Calculated properties

With PBEsol, we obtain for the (100) surface of In5PAs4 [I4/mmm] (7.9 Å film) an E_vac − EF of 4.8 eV.

With rVV10, we obtain for a sheet of TaMn2S6 [C2/m] (1 layer) an E_vac − EF of 5.6 eV.

With r2SCAN, we obtain for the (10-11) intermetallic Pt2Sn5 surface [R-3m] (d_slab = 11.7 Å) an E_vac − EF of 4.3 eV.

With HSE06, we obtain for the (001) intermetallic Ni5Ga6 surface [Immm] (d_slab = 11.9 Å) an E_vac − EF of 4.7 eV.

Calculations on the (11-20) surface of Ti3VAl2N2 (titanium vanadium aluminum nitride) [P3m1] (d_slab = 5.9 Å) with r2SCAN yield an E_vac − EF of 3.4 eV.

Calculations on the (010) surface of NiV2Se4 (nickel vanadium selenide) [C2/m] (d_slab = 8.3 Å) with r2SCAN yield an E_vac − EF of 5.0 eV.

Calculations on the (10-11) surface of HfCo6Si6 (hafnium cobalt silicide) [P6/mmm] (d_slab = 7.3 Å) with HSE06 yield an E_vac − EF of 5.1 eV.

Calculations on the (101) surface of CuAl5 [P4/mmm] (10.9 Å film) with HISS yield an E_vac − EF of 4.2 eV.

Calculations on the (100) surface of BaLaAu4 [I-4m2] (8.4 Å film) with HISS yield an E_vac − EF of 3.1 eV.

Calculations on the (010) surface of Rh5Si3 [Pbam] (5.1 Å film) with OFR2 yield an E_vac − EF of 4.2 eV.

Calculations on the (101) intermetallic Pd3CuGa2 surface [P4/mmm] (d_slab = 11.7 Å) with HSE06 yield an E_vac − EF of 4.3 eV.

Calculations on a sheet of Nb2Te [P4/nmm] (2 layers) with rVV10 yield an E_vac − EF of 4.0 eV.

Calculations on the (110) surface of RhCu4Al5 [P4/m] (13.9 Å film) with HISS yield an E_vac − EF of 4.2 eV.

With WC, we obtain for the (11-20) surface of Sr2MgZn [R3m] (7.1 Å film) an E_vac − EF of 1.8 eV.

With r2SCAN, we obtain for the (010) ordered Ta0.5Nb0.5Mo surface [Cmm2] (d_slab = 4.6 Å) an E_vac − EF of 4.6 eV.

Calculations on the (010) surface of Zr2NiGe2 (zirconium nickel germanide) [C2/m] (d_slab = 7.9 Å) with PBEsol yield an E_vac − EF of 4.2 eV.

With r2SCAN, we obtain for the (110) intermetallic TaRu2In surface [Fm-3m] (d_slab = 6.7 Å) an E_vac − EF of 4.4 eV.

Calculations on the (110) surface of L10 CoNi [P4/mmm] (5.1 Å film) with LDA yield an E_vac − EF of 5.2 eV.

Calculations on the (100) surface of MgZr3N4 (magnesium zirconium nitride) [I4/mmm] (d_slab = 9.0 Å) with HISS (remark: doubtful) yield an E_vac − EF of 1.9 eV.

Calculations on the (110) surface of TiMoC (titanium molybdenum carbide) [I41md] (d_slab = 6.0 Å) with PBEsol yield an E_vac − EF of 3.5 eV.

With PBEsol, we obtain for the (100) ordered La2S0.5Se2.5 surface [Immm] (d_slab = 6.5 Å) an E_vac − EF of 4.1 eV.

Calculations on the (10-11) surface of Sc2Se (scandium selenide) [P63/mmc] (d_slab = 8.9 Å) with r2SCAN yield an E_vac − EF of 3.3 eV.

With r2SCAN, we obtain for a (110) film of IrRh4 (about 8 Å thick ({210} on the underlying cubic axes)) an E_vac − EF of 4.6 eV.

Calculations on the (11-20) intermetallic Co3Pt3Ni surface [R3m] (d_slab = 6.6 Å) with PBEsol yield an E_vac − EF of 4.9 eV.